Computed values

1. rhombohedral aluminum carbide (R-3m), Ti<sub>Al</sub>, 6c site (0, 0, 0.13), most favorable growth conditions for this defect: r²SCAN with HSE06 band edges (remark: further charges may be stable) defect formation energy E^f for a mid-gap Fermi level 1.21 eV
2. Sc6PS5 (C2/m), (010) surface, ending in Sc2S2 over Sc2PS: r2SCAN meta-GGA shift of the outer Sc atoms toward the vacuum, relative to the slab midplane -0.19 angstrom, shift of the outer S atoms toward the vacuum, relative to the slab midplane 0.07 angstrom
3. cubic Ca<sub>3</sub>Al<sub>2</sub>Si<sub>3</sub>O<sub>12</sub> (Ia-3d), F<sub>O</sub>, growth conditions giving the lowest defect formation energy: r²SCAN with HSE06 band edges defect formation energy E^f for a mid-gap Fermi level 0.53 eV
4. orthorhombic ScCoGa<sub>2</sub> (001) (Cmcm), top layer Ga, then ScCo: r2SCAN meta-GGA surface formation energy 1.67 J m⁻²